First-principles data

According to DFT (PBEsol), the (100) orthorhombic Al4 Ga1 Sb5 surface (Imm2, no. 44) (4.3 Å film) has an E_vac − E_CBM of 3.8 eV.
At the r2SCAN+rVV10 level, a sheet of W2S3Te (Pmn21) (2 layers) (remark: doubtful) shows an E_vac − E_CBM of 3.3 eV.